Relaxed structures from a DFT study of these cases:
- bis(ethylcyclopentadienyl)ruthenium adsorbed on a full inhibitor layer of butylphosphonic acid (bound by BuPO3H2 + OH* → PC4H10O3* + H2O; 3.8 per nm²) on a disordered RuO2 layer on Ru(0001), with 3.8 OH per nm² (a model of ruthenium's native oxide)
- the reaction Ru(EtCp)2 → C14H17Ru* + H* (by C-H scission; Ru(EtCp)2 = bis(ethylcyclopentadienyl)ruthenium) at a full inhibitor layer of butylphosphonic acid (bound by BuPO3H2 + OH* → PC4H10O3* + H2O; 3.8 per nm²) on a disordered RuO2 layer on Ru(0001), with 3.8 OH per nm² (a model of ruthenium's native oxide)
- the reaction [C4H10O3P]H* + Ru(EtCp)2 → [C4H10O3P]Ru(EtCp)* + EtCpH (Ru(EtCp)2 = bis(ethylcyclopentadienyl)ruthenium) at a full inhibitor layer of butylphosphonic acid (bound by BuPO3H2 + OH* → PC4H10O3* + H2O; 3.8 per nm²) on a disordered RuO2 layer on Ru(0001), with 3.8 OH per nm² (a model of ruthenium's native oxide)
- bis(ethylcyclopentadienyl)ruthenium adsorbed on a full inhibitor layer of butylphosphonic acid (bound by BuPO3H2 + OH* → PC4H10O3* + H2O; 3.8 per nm²), less one molecule per cell, on a disordered RuO2 layer on Ru(0001), with 3.8 OH per nm² (a model of ruthenium's native oxide)
- the reaction Ru(EtCp)2 → C14H17Ru* + H* (by C-H scission; Ru(EtCp)2 = bis(ethylcyclopentadienyl)ruthenium) at a full inhibitor layer of butylphosphonic acid (bound by BuPO3H2 + OH* → PC4H10O3* + H2O; 3.8 per nm²), less one molecule per cell, on a disordered RuO2 layer on Ru(0001), with 3.8 OH per nm² (a model of ruthenium's native oxide)
- the reaction [C4H9O3P]H* + Ru(EtCp)2 → [C4H9O3P]Ru(EtCp)* + EtCpH (Ru(EtCp)2 = bis(ethylcyclopentadienyl)ruthenium) at a full inhibitor layer of butylphosphonic acid (bound by BuPO3H2 + OH* → PC4H10O3* + H2O; 3.8 per nm²), less one molecule per cell, on a disordered RuO2 layer on Ru(0001), with 3.8 OH per nm² (a model of ruthenium's native oxide)
- the reaction O-H* + Ru(EtCp)2 → O-Ru(EtCp)* + EtCpH (Ru(EtCp)2 = bis(ethylcyclopentadienyl)ruthenium) at a full inhibitor layer of butylphosphonic acid (bound by BuPO3H2 + OH* → PC4H10O3* + H2O; 3.8 per nm²), less one molecule per cell, on a disordered RuO2 layer on Ru(0001), with 3.8 OH per nm² (a model of ruthenium's native oxide)

They can include metastable forms and reference structures, such as a clean host or a free molecule. Learned potentials proposed many of the starting structures, and made any amorphous part.

A slab (C34H69O45P5Ru92, net moment 3.4 μB), relaxed in r2SCAN+rVV10 with the first 25 atoms held:
245
Lattice="13.485 0 0 -6.7425 11.6784 0 0 0 32.5" pbc="T T F"
Ru 1.348 0.779 6
Ru 4.045 0.779 6
Ru 6.742 0.779 6
Ru 9.439 0.779 6
Ru 12.136 0.779 6
Ru 0 3.114 6
Ru 2.697 3.114 6
Ru 5.394 3.114 6
Ru 8.091 3.114 6
Ru 10.788 3.114 6
Ru -1.349 5.45 6
Ru 1.348 5.45 6
Ru 4.045 5.45 6
Ru 6.742 5.45 6
Ru 9.439 5.45 6
Ru -2.697 7.786 6
Ru 0 7.786 6
Ru 2.697 7.786 6
Ru 5.394 7.786 6
Ru 8.091 7.786 6
Ru -4.046 10.121 6
Ru -1.349 10.121 6
Ru 1.348 10.121 6
Ru 4.045 10.121 6
Ru 6.742 10.121 6
Ru 10.786 1.547 8.047
Ru 5.396 1.56 8.04
Ru -1.351 3.911 8.031
Ru 1.342 3.89 8.024
Ru 6.742 3.888 8.041
Ru 9.42 3.89 8.019
Ru -0.033 6.237 8.04
Ru 2.714 6.23 8.044
Ru -1.368 8.562 8.043
Ru 1.345 8.575 8.03
Ru 6.751 8.56 8.019
Ru -5.363 10.91 8.047
Ru -2.712 10.903 8.042
Ru 0.021 1.534 8.056
Ru 2.676 1.566 8.074
Ru 8.082 1.563 8.079
Ru 4.035 3.892 8.056
Ru -2.679 6.227 8.051
Ru 5.394 6.222 8.057
Ru 8.084 6.249 8.062
Ru -4.042 8.552 8.069
Ru 4.063 8.599 8.059
Ru 0.009 10.897 8.052
Ru 2.705 10.878 8.091
Ru 5.385 10.902 8.054
Ru 10.716 3.083 10.043
Ru -0.049 3.165 10.045
Ru 1.322 5.509 10.025
Ru 6.678 0.735 10.147
Ru 12.158 0.833 10.108
Ru 4.053 0.862 10.12
Ru 5.374 3.104 10.088
Ru 6.742 5.423 10.108
Ru 9.4 5.44 10.077
Ru 4.066 5.454 10.141
Ru -2.684 7.709 10.121
Ru 5.387 7.718 10.115
Ru -0.02 7.801 10.092
Ru 2.736 7.786 10.08
Ru -1.301 10.137 10.09
Ru 6.802 10.226 10.051
Ru 1.315 0.813 10.247
Ru 9.46 0.848 10.17
Ru 2.588 3.143 10.176
Ru 8.063 3.06 10.195
Ru 8.16 7.793 10.178
Ru -3.919 10.046 10.171
Ru 1.249 10.018 10.164
Ru -1.319 5.471 10.256
Ru 4.213 10.094 10.277
O 2.562 10.758 11.415
O 9.444 2.472 11.574
O -0.809 4.085 11.725
O 12.087 1.232 12.031
O 4.061 1.322 12.022
O 9.243 5.089 11.99
O 1.136 5.888 12
O 2.839 7.908 12.039
O -2.984 9.804 12.021
O 6.505 0.322 12.065
O 2.124 3.386 12.108
O 6.643 5.253 12.118
O 5.431 7.565 12.055
O 8.316 7.708 12.235
Ru 6.723 8.949 12.243
O 5.058 10.093 12.176
O 1.315 1.046 12.282
O 3.997 5.321 12.319
Ru 4.028 3.298 12.353
Ru 6.547 11.454 12.354
Ru -3.876 11.577 12.407
Ru 6.975 2.124 12.453
Ru -0.372 7.319 12.545
Ru -2.387 5.271 12.748
Ru 1.626 9.368 12.746
Ru -0.945 10.231 12.766
Ru 0.638 4.294 13.088
Ru -3.274 8.059 13.078
O -5.387 10.269 13.092
Ru 2.54 6.445 13.237
O 5.63 3.006 13.254
Ru 8.038 5.919 13.266
Ru 5.508 6.185 13.397
Ru 8.906 2.554 13.558
O 10.745 3.561 13.608
O -1.452 8.481 13.588
O 10.087 1.04 13.686
O -0.704 5.666 13.677
O 1.129 7.739 13.781
Ru 11.779 1.907 13.893
O -3.522 6.328 13.943
O 0.549 10.383 13.869
O -0.12 2.872 13.965
O -2.494 11.244 14.03
H -5.297 10.116 14.054
O 8.095 4.261 14.179
O 12.537 0.026 14.284
O 3.243 9.664 14.255
H 5.016 11.118 14.273
O 6.889 7.089 14.459
O 3.994 7.181 14.51
O 2.036 4.827 14.584
H 6.551 0.74 14.691
O 3.403 1.771 14.84
O 5.316 4.902 15.007
H 6.006 8.284 15.126
C -3.613 8.627 15.099
P 3.856 8.604 15.134
P 4.256 0.588 15.229
H 3.041 11.444 15.335
O 5.352 8.965 15.493
C 5.981 0.993 15.589
O 8.834 2.28 15.62
H 2.469 2.469 15.633
H 7.713 4.223 15.572
H -1.635 9.561 15.571
H 6.048 2.074 15.711
H -0.565 4.656 15.814
H 8.044 7.559 15.791
O 11.404 2.189 15.877
C -2.477 8.985 15.915
C -4.478 7.975 16.041
P 1.781 4.521 16.105
H 6.532 10.965 16.053
O 9.973 0.079 16.245
O 1.765 2.971 16.231
P 10.036 1.669 16.327
P 5.816 4.8 16.424
H 0.11 6.146 16.448
H 1.892 8.821 16.384
O 7.28 4.312 16.527
O -2.965 11.547 16.515
H 7.647 0.122 16.618
C 0.128 5.054 16.558
C 2.877 8.411 16.636
C 6.582 0.271 16.797
H 2.754 7.331 16.781
Ru -4.222 9.968 16.93
C 7.149 10.85 16.932
H -0.593 10.951 16.89
H 1.483 1.092 16.987
O 2.812 5.158 16.992
H 4.824 6.837 17.046
H 6.587 6.919 17.063
O 4.931 3.781 17.221
H 3.998 4.202 17.22
C -3.853 7.879 17.326
C -2.572 8.506 17.254
C 1.29 0.132 17.441
C 5.726 6.325 17.374
H 6.714 8.787 17.659
C 7.263 9.705 17.779
H 3.396 10.136 17.822
C 3.412 9.05 17.918
H 6.917 1.993 18.014
H -0.307 3.521 17.998
C -0.322 4.616 17.955
C 6.389 1.037 18.098
C 9.975 1.976 18.087
H -1.377 4.903 18.066
H -0.854 7.636 18.063
H 4.457 8.765 18.073
H -0.848 9.379 18.109
H 5.337 1.305 18.216
H 10.02 3.063 18.211
H 9.209 7.396 18.196
C -1.486 8.508 18.273
H 12.077 1.626 18.403
H 2.996 2.233 18.371
H 9.005 1.647 18.463
H 11.083 0.207 18.639
C -4.818 11.32 18.652
C 11.125 1.286 18.823
C 5.691 6.142 18.893
C -5.324 10.02 18.858
H 0.526 6.278 19.031
H 1.546 8.886 18.975
H 6.917 4.383 19.086
H 1.509 4.843 19.068
C 0.474 5.187 19.123
C 2.599 8.62 19.133
H 3.91 0.099 19.243
H 4.768 5.621 19.164
H 7.815 5.877 19.157
H 2.631 7.528 19.218
H 1.151 11.557 19.162
C 6.877 0.258 19.313
C 2.762 1.906 19.383
H 5.625 7.136 19.357
C 2.891 0.392 19.514
C 6.883 5.4 19.487
H -0.499 11.066 19.51
H 1.749 2.242 19.617
C -1.952 8.456 19.72
H -5.063 9.364 19.676
H -2.566 7.574 19.914
H -2.536 9.344 19.975
H 3.453 2.406 20.064
H 6.88 0.871 20.218
C 11.11 1.538 20.324
H -1.095 8.412 20.395
C 3.105 9.262 20.417
H 3.055 10.353 20.356
H 11.151 2.617 20.511
C -0.135 4.812 20.467
H -1.166 5.168 20.55
H 2.741 0.079 20.552
H -0.257 1.184 20.612
H -0.155 3.726 20.596
H 4.148 8.991 20.603
H 10.159 1.189 20.745
H 5.479 11.439 20.872
C 12.272 0.843 21.021
C 6.829 5.358 21.007
H 5.921 4.853 21.347
H 0.433 5.233 21.3
H 2.522 8.95 21.285
H 7.684 4.823 21.426
H 6.822 6.365 21.433
H 12.279 1.035 22.095

A slab (C34H69O45P5Ru92, net moment 2.1 μB), relaxed in r2SCAN+rVV10 with the first 25 atoms held:
245
Lattice="13.485 0 0 -6.7425 11.6784 0 0 0 32.5" pbc="T T F"
Ru 1.348 0.779 6
Ru 4.045 0.779 6
Ru 6.742 0.779 6
Ru 9.439 0.779 6
Ru 12.136 0.779 6
Ru 0 3.114 6
Ru 2.697 3.114 6
Ru 5.394 3.114 6
Ru 8.091 3.114 6
Ru 10.788 3.114 6
Ru -1.349 5.45 6
Ru 1.348 5.45 6
Ru 4.045 5.45 6
Ru 6.742 5.45 6
Ru 9.439 5.45 6
Ru -2.697 7.786 6
Ru 0 7.786 6
Ru 2.697 7.786 6
Ru 5.394 7.786 6
Ru 8.091 7.786 6
Ru -4.046 10.121 6
Ru -1.349 10.121 6
Ru 1.348 10.121 6
Ru 4.045 10.121 6
Ru 6.742 10.121 6
Ru 5.396 1.563 8.041
Ru 1.343 3.887 8.021
Ru 6.745 3.888 8.044
Ru 9.433 3.893 8.017
Ru -2.679 6.234 8.043
Ru -0.034 6.234 8.025
Ru 2.717 6.233 8.037
Ru -1.37 8.57 8.042
Ru 1.346 8.572 8.023
Ru 6.751 8.559 8.025
Ru -5.367 10.903 8.047
Ru -2.708 10.903 8.039
Ru 0.009 1.536 8.057
Ru 10.781 1.536 8.064
Ru 2.681 1.572 8.067
Ru 8.094 1.551 8.065
Ru -1.364 3.898 8.054
Ru 4.036 3.892 8.053
Ru 5.395 6.221 8.053
Ru 8.085 6.26 8.064
Ru -4.049 8.554 8.099
Ru 4.064 8.595 8.055
Ru 0.005 10.903 8.058
Ru 2.707 10.882 8.083
Ru 5.401 10.897 8.07
Ru 1.322 5.503 10.008
Ru 4.055 0.846 10.096
Ru 6.703 0.759 10.144
Ru 5.362 3.106 10.09
Ru 8.079 3.087 10.088
Ru 10.714 3.073 10.061
Ru -0.032 3.158 10.05
Ru 4.065 5.449 10.128
Ru 6.743 5.418 10.091
Ru 9.413 5.426 10.055
Ru -2.667 7.701 10.147
Ru 5.377 7.707 10.125
Ru -0.024 7.791 10.082
Ru 2.738 7.776 10.078
Ru -1.304 10.161 10.103
Ru 6.836 10.205 10.089
Ru 1.331 0.807 10.151
Ru 9.439 0.842 10.185
Ru 12.163 0.836 10.152
Ru 2.603 3.139 10.191
Ru -1.315 5.443 10.229
Ru 8.14 7.799 10.236
Ru 1.24 10.009 10.152
Ru -3.931 10.063 10.18
Ru 4.209 10.069 10.268
O 2.56 10.739 11.389
O -0.761 4.096 11.739
O 9.239 2.169 11.844
O 9.288 4.968 11.938
O 4.058 1.236 12.002
O 1.129 5.873 11.971
O 2.825 7.811 12.029
O 6.64 0.508 12.05
O 11.965 1.198 12.087
O 2.141 3.342 12.121
O 6.632 5.169 12.064
O 5.405 7.476 12.063
O -3.145 9.882 12.054
O 1.254 0.919 12.19
O 4.953 10.037 12.17
Ru 4.05 3.209 12.349
O 4.005 5.254 12.315
O 8.202 7.616 12.344
Ru 6.613 8.911 12.304
Ru 6.406 11.406 12.356
Ru 7.228 2.335 12.528
Ru -0.38 7.316 12.5
Ru -3.937 11.609 12.58
Ru -2.349 5.3 12.689
Ru 1.611 9.298 12.706
Ru -0.958 10.321 12.672
Ru 0.682 4.326 13.111
Ru -3.389 8.103 13.063
O 5.613 2.855 13.209
Ru 8.065 5.764 13.209
Ru 2.511 6.366 13.242
O -5.519 10.26 13.17
Ru 5.511 6.066 13.388
O -1.502 8.559 13.362
O -0.685 5.699 13.664
Ru 9.463 2.403 13.817
O 10.924 3.69 13.781
O 8.021 3.763 13.82
O -3.585 6.263 13.842
O 1.089 7.711 13.757
O 0.536 10.397 13.753
O 0.043 2.802 13.927
Ru 11.862 1.928 13.996
O -2.442 11.191 14.033
O 10.273 0.729 14.083
O 3.116 9.524 14.13
H -5.669 10.308 14.132
O 12.902 0.173 14.389
O 4.03 7.11 14.437
H 6.55 0.832 14.477
O 2.105 4.744 14.613
H 6.885 7.719 14.631
O 6.97 6.747 14.655
H 5.543 11.17 14.71
O 5.531 9.081 14.833
P 4.073 8.64 14.903
O 3.385 1.601 15.001
O 5.235 4.755 14.952
C -3.37 8.445 15.115
P 4.373 0.496 15.268
H 7.615 3.912 15.397
H -1.406 9.456 15.419
C 6.098 0.993 15.457
H 6.105 2.064 15.638
H 10.165 0.051 15.673
H 2.362 2.396 15.77
C -2.203 8.864 15.835
O 9.334 2.522 15.899
H -0.505 4.8 15.874
O 11.845 2.279 16.026
H 8.377 7.313 15.979
P 1.827 4.486 16.138
C -4.153 7.788 16.132
H 7.955 0.238 16.181
H 1.083 0.494 16.236
O 1.673 2.94 16.296
O 7.285 4.144 16.322
P 5.814 4.646 16.339
H 6.692 9.738 16.25
H 0.317 6.259 16.401
C 6.919 0.258 16.518
H 2.458 9.185 16.52
O 10.328 0.292 16.625
P 10.503 1.876 16.633
C 0.235 5.18 16.582
C 3.367 8.579 16.586
H -0.134 10.891 16.582
O -2.639 11.361 16.56
H 3.042 7.541 16.729
H 6.491 6.841 16.915
Ru -3.919 9.808 16.93
O 2.911 5.045 17.011
C 7.362 10.143 17
C -5.526 11.415 16.995
O 4.984 3.609 17.174
H 4.053 4.039 17.219
H 4.777 6.533 17.189
C -2.2 8.432 17.199
C 5.779 6.134 17.341
C -3.436 7.75 17.375
H 4.352 10.119 17.725
H 3.303 1.464 17.825
H 7.28 1.93 17.784
H 5.177 8.575 17.78
C 4.189 9.041 17.785
C 6.853 0.926 17.886
H -0.293 7.866 17.869
C -0.219 4.869 18.012
H -0.627 9.572 18.005
H -0.344 3.784 18.096
H -1.223 5.298 18.141
H 5.809 1.075 18.174
C -1.071 8.586 18.156
C 7.815 9.462 18.177
C -4.773 11.57 18.236
H -3.775 7.289 18.292
C 10.529 2.257 18.377
H 10.659 3.339 18.475
H 7.529 8.464 18.474
H 8.171 5.788 18.595
H 1.857 11.556 18.644
C 2.694 1.112 18.66
H -0.869 1.825 18.695
H 11.577 0.429 18.849
H 1.937 1.897 18.794
H 9.549 2.002 18.788
H 7.402 4.246 18.816
C 6.034 5.909 18.834
C -4.862 10.36 18.945
C 7.592 0.15 18.972
H 1.683 4.949 19.021
H 2.448 9.058 19.045
C 11.649 1.494 19.09
C 0.68 5.363 19.141
H 0.804 6.45 19.068
C 3.48 8.69 19.09
C 7.384 5.281 19.167
H 3.41 7.599 19.174
H 0.332 10.901 19.229
H 5.231 5.293 19.251
H 5.956 6.883 19.337
C -1.44 8.387 19.618
H 4.296 0.164 19.764
H -1.869 7.397 19.796
H 7.679 0.732 19.894
C 3.544 0.945 19.908
H -2.166 9.137 19.942
H -4.401 10.146 19.896
H 4.073 1.873 20.127
H -0.555 8.477 20.251
C 4.173 9.274 20.313
H 4.146 10.366 20.29
H 5.225 8.973 20.352
C 0.127 4.991 20.51
C 11.621 1.668 20.603
H 0.098 3.905 20.631
H -0.893 5.362 20.648
C 7.697 5.332 20.656
H 2.942 0.685 20.782
H 11.588 2.735 20.849
H 0.272 1.478 20.91
H 8.656 4.859 20.882
H 10.697 1.232 20.999
H 7.737 6.362 21.022
H 6.137 11.633 21.031
H 6.928 4.811 21.232
H 3.701 8.948 21.242
C 12.83 1.021 21.267
H 0.74 5.398 21.317
H 12.802 1.125 22.353

A slab (C34H69O45P5Ru92, net moment 0.8 μB), relaxed in r2SCAN+rVV10 with the first 25 atoms held:
245
Lattice="13.485 0 0 -6.7425 11.6784 0 0 0 32.5" pbc="T T F"
Ru 1.348 0.779 6
Ru 4.045 0.779 6
Ru 6.742 0.779 6
Ru 9.439 0.779 6
Ru 12.136 0.779 6
Ru 0 3.114 6
Ru 2.697 3.114 6
Ru 5.394 3.114 6
Ru 8.091 3.114 6
Ru 10.788 3.114 6
Ru -1.349 5.45 6
Ru 1.348 5.45 6
Ru 4.045 5.45 6
Ru 6.742 5.45 6
Ru 9.439 5.45 6
Ru -2.697 7.786 6
Ru 0 7.786 6
Ru 2.697 7.786 6
Ru 5.394 7.786 6
Ru 8.091 7.786 6
Ru -4.046 10.121 6
Ru -1.349 10.121 6
Ru 1.348 10.121 6
Ru 4.045 10.121 6
Ru 6.742 10.121 6
Ru 5.385 1.555 8.03
Ru 10.794 1.552 8.043
Ru -1.339 3.918 8.033
Ru 1.349 3.897 8.038
Ru 6.734 3.89 8.033
Ru 9.429 3.889 7.994
Ru -2.67 6.236 8.037
Ru -0.018 6.239 8.048
Ru -4.041 8.537 8.027
Ru 1.351 8.58 8.046
Ru 6.744 8.555 8.015
Ru -5.373 10.917 8.031
Ru 5.382 10.918 8.033
Ru 0.016 1.543 8.055
Ru 2.683 1.568 8.095
Ru 8.091 1.551 8.062
Ru 4.028 3.898 8.059
Ru 2.72 6.231 8.059
Ru 5.401 6.213 8.072
Ru 8.071 6.251 8.059
Ru -1.347 8.581 8.076
Ru 4.067 8.583 8.06
Ru -2.699 10.893 8.05
Ru -0.013 10.871 8.079
Ru 2.691 10.878 8.085
Ru 10.723 3.095 10.03
Ru 9.431 5.452 10.022
Ru 6.786 10.248 10.017
Ru 6.722 0.739 10.117
Ru 4.068 0.854 10.149
Ru 9.463 0.866 10.148
Ru 5.374 3.103 10.072
Ru 8.058 3.057 10.126
Ru -0.045 3.184 10.055
Ru 6.765 5.368 10.129
Ru 1.347 5.511 10.068
Ru 5.432 7.698 10.143
Ru -2.693 7.788 10.13
Ru 0.015 7.78 10.131
Ru 2.763 7.77 10.104
Ru -4.055 10.104 10.078
Ru 1.314 0.813 10.227
Ru 12.183 0.856 10.151
Ru 2.614 3.151 10.21
Ru -1.31 5.446 10.241
Ru 4.097 5.444 10.159
Ru 8.176 7.822 10.159
Ru 1.24 10.014 10.206
Ru 4.222 10.07 10.211
Ru -1.363 10.107 10.255
O 2.644 10.78 11.351
O 9.432 2.532 11.533
O -0.658 4.125 11.78
O 9.475 5.146 11.91
O 3.075 7.83 12.048
O 6.883 0.616 12.074
O 4.073 1.206 12.068
O 12.098 1.324 12.089
O 1.298 5.876 12.099
O 5.687 7.349 12.069
O 5.009 10.028 12.083
O -2.365 10.179 12.066
O 1.259 1.035 12.233
O 2.183 3.384 12.184
O 6.898 4.853 12.241
O 8.427 7.758 12.188
Ru 6.722 8.95 12.221
Ru 6.47 11.444 12.284
Ru -3.974 11.472 12.253
Ru 6.972 2.541 12.435
Ru 4.075 3.192 12.402
O 4.212 5.227 12.496
Ru -0.128 7.388 12.628
Ru -2.892 8.202 12.64
Ru -2.203 5.356 12.749
Ru 1.951 9.339 12.749
O -5.519 10.317 12.794
Ru -0.482 10.504 12.831
Ru 0.719 4.324 13.225
Ru 8.29 5.899 13.216
Ru 2.774 6.415 13.325
Ru 8.898 2.676 13.541
O 5.496 2.796 13.455
O 10.867 3.632 13.544
Ru 5.838 5.988 13.478
O -1.215 8.679 13.516
O 10.051 1.166 13.63
O -0.576 5.755 13.74
O -3.349 6.622 13.721
O 1.391 7.766 13.806
Ru 11.77 1.971 13.944
O 1.028 10.454 13.888
O -0.107 2.928 14.09
O 12.616 0.166 14.279
O 8.535 4.373 14.277
O 6.053 9.046 14.3
O 3.498 9.498 14.277
O -3.696 11.331 14.258
O -1.18 11.657 14.365
O 4.415 7.122 14.471
H 5.198 11.186 14.502
H 7.16 7.789 14.605
O 2.028 5.02 14.733
O 7.27 6.812 14.682
P 4.651 8.657 14.811
O 5.804 4.657 14.945
P 4.227 0.199 15.071
H 2.766 11.141 15.187
O 3.982 1.694 15.368
O 8.536 2.131 15.466
H 0.184 7.051 15.51
H 0.806 1.798 15.918
O 11.079 1.978 15.883
H 4.662 2.276 15.939
H -2.167 8.987 15.862
H -3.863 9.426 15.985
O 2.868 11.531 16.076
H 1.257 0.129 16.237
P 9.677 1.422 16.203
P 1.751 5.42 16.289
C 0.278 6.459 16.417
P 5.954 4.461 16.47
H 8.061 5.514 16.519
H -0.601 5.815 16.456
H 0.059 9.22 16.487
C -2.895 9.509 16.493
H 1.735 8.769 16.646
C 4.683 8.873 16.594
C -2.525 10.982 16.628
C 1.096 1.103 16.704
O 2.908 6.28 16.711
O 5.46 3.068 16.801
H 8.172 3.799 16.8
H 4.25 9.863 16.766
H -0.666 3.728 16.876
H 4.223 5.824 16.935
H 6.7 9.564 16.932
O 1.548 4.118 17.044
H 3.973 8.142 16.99
H 2.036 1.479 17.109
C 7.624 4.693 17.087
H -2.692 6.823 17.087
H 6.513 7.812 17.071
H -1.531 11.105 17.072
O 5.198 5.598 17.227
C 0.793 8.821 17.198
H 12.596 0.625 17.332
H 9.111 7.279 17.318
C 6.036 8.771 17.295
H -3.24 11.487 17.282
C 0.369 7.419 17.617
C -3.372 7.372 17.745
C 0.031 1.007 17.79
H 11.386 3.271 17.775
C 9.314 1.618 17.946
C -1.027 3.475 17.869
C -2.976 8.835 17.853
H 8.236 1.417 18
H -0.611 7.482 18.099
H 1.118 10.783 18.058
H 9.439 2.672 18.207
H 4.052 3.454 18.211
H 1.058 7.038 18.378
H -2.013 8.937 18.363
C 0.931 9.76 18.386
C -0.283 2.299 18.475
H -3.703 9.37 18.473
H 0.333 0.277 18.55
C 7.724 4.981 18.589
H 3.271 11.358 18.575
H -3.379 6.881 18.72
H 8.79 5.013 18.849
H 7.334 5.985 18.783
C 5.84 8.901 18.804
C 10.075 0.717 18.913
H 11.133 0.985 18.917
C -0.747 4.505 18.932
H -1.014 5.549 18.856
H 5.27 1.373 19.003
H 1.759 9.455 19.034
H 0.023 9.764 18.997
H 5.237 9.795 19.008
H 2.84 0.81 19.149
C 3.534 3.68 19.134
H 3.333 5.917 19.056
Ru 1.341 3.782 19.197
H 5.252 8.044 19.153
H 7.342 2.982 19.318
H 5.949 4.029 19.333
H 7.717 9.869 19.282
H 7.775 8.113 19.399
C 7.022 4.007 19.526
C 3.132 4.993 19.576
C 7.145 8.987 19.581
C 4.85 0.93 19.909
C -0.264 2.473 19.87
H -1.726 11.53 19.872
C 3.356 1.241 20.012
C 3.092 2.715 20.066
C -0.568 3.845 20.168
H 8.462 0.57 20.328
C 9.53 0.82 20.332
H -0.014 1.708 20.594
H 9.601 1.86 20.673
H 6.967 9.053 20.657
H 5.396 1.335 20.764
C 2.41 4.836 20.781
H 2.925 0.766 20.898
C 7.282 4.346 20.987
H 3.429 10.536 20.988
C 2.36 3.432 21.075
H -0.629 4.283 21.154
H 8.35 4.3 21.221
H 6.939 5.358 21.217
H 11.342 0.135 21.304
C 3.531 11.581 21.292
H 1.966 5.626 21.368
H 6.763 3.658 21.659
H 1.877 2.982 21.931
H 3.156 11.672 22.313
